Simulation summary

cubic CsPbBr₃ (space group Pm3̄m, No. 221) (+3% [110] uniaxial strain, lateral dimensions fixed) was studied in PBEsol, where its E(ε) − E(0) equals 3.400 meV/atom and its uniaxial stress (+ tensile, − compressive) equals 0.915 GPa. Within MACE-MPA-0 (machine-learned potential), a sheet of HfSTe (-1% biaxial strain in its plane) is found to have an E(ε) − E(0) of 1.655 meV/atom and a mean in-plane 2D stress (positive = tensile) of -0.639 N/m. A nanosheet of ordered Zr₀.₅Ti₀.₅Se₂ (ε_biax = -1% in plane) was studied in PBEsol, where its E(ε) − E(0) equals 2.547 meV/atom and its mean in-plane 2D stress (positive = tensile) equals -0.899 N/m. Hf₃NbN₄ (space group C2/m, No. 12) ((010) in-plane biaxial strain of -2.4%) was studied in PBEsol (remark: doubtful), where its E(ε) − E(0) equals 25.34 meV/atom.